{"compound": "fergusonite O4TaTb", "system": "Tb-site vacancy", "method": "r²SCAN with HSE06 band edges", "zero-phonon line energy E_ZPL for capture of an electron by the defect with charge -2 [eV]": 4.32, "dFC (electron capture, initial charge state -2) [eV]": 1.31, "average phonon energy for electron capture in charge state -2 [meV]": 46, "lower-bound Huang-Rhys factor for capture of an electron by the defect with charge -2": 28.7, "classical NMP barrier (e⁻ capture, initial charge state -2) [eV]": 1.73, "emission peak energy for radiative electron capture in charge state -2 [eV]": 3.01}
{"compound": "Ca2O20Si8Th", "space_group": "I422, #97", "system": "F atom occupying an O lattice site, Wyckoff position 16k (0.11, 0.26, 0.92), at the defect's most favourable chemical potential limit", "method": "r²SCAN with HSE06 band edges", "defect formation energy with EF halfway between the VBM and CBM [eV]": 0.22}
{"compound": "S3Sb2", "space_group": "P-1, #2", "system": "Al atom occupying a Sb lattice site, atomic position 2i: 0.42, 0.7, 0.66", "method": "r²SCAN+rVV10 with HSE06 band edges", "remark": "further charges may be stable", "spectral width of the emission at T = 300 K (h⁺ capture, initial q = -1) [eV]": 0.47}
{"compound": "(112)-oriented AgAuCl4 surface", "space_group": "C2/c, #15", "system": "Cl termination above Cl, from the bulk band edges", "method": "HSE06 hybrid DFT", "E_vac − E_VBM [eV]": 7.72}
{"compound": "ZnMn3O7", "space_group": "R-3", "system": "(10-14) surface, ending in half a plane of O over O, half a plane of Zn, Mn, half a plane of O and Mn", "method": "r²SCAN+U", "outward shift δz of outer O atoms with respect to mid-slab [Å]": -0.03}
{"compound": "HgMgTe2", "space_group": "R3m, #160", "system": "neutral Mg-site vacancy, in the magnesium-rich limit", "method": "r²SCAN+rVV10", "formation enthalpy [eV]": 3.59}
{"compound": "BaMo4O16P2", "space_group": "I-42m, #121", "system": "O-site vacancy, atomic position 8i: 0.13, 0.13, 0.59", "method": "r²SCAN with HSE06 band edges", "number of unpaired electrons in the +2 charge state": 0.00, "number of unpaired electrons in the +1 charge state": 1, "number of unpaired electrons in the 0 charge state": 0.00, "number of unpaired electrons in the -1 charge state": 1}
{"compound": "delafossite AgInO2", "space_group": "R-3m", "system": "(11-20) surface, ending in AgInO2 over AgInO2", "method": "r2SCAN meta-GGA", "surface formation energy [J/m^2]": 1.04}